DFT results

Crystal & Space group & Method & Remark & B/G & Longitudinal sound velocity v$_L$ [km/s] & Shear wave velocity [km/s] & Average speed of sound [km/s] & Debye temperature T$_D$ [K] & Minimum lattice thermal conductivity [W/(m·K)] \\
\hline
SrCaLa$_2$Se$_4$ & P2/m, no. 10 & r²SCAN+rVV10 & metallic, and in good metals electrons carry most of the heat & 1.75 & 4.50 & 2.56 & 2.85 & 280 & 0.58 \\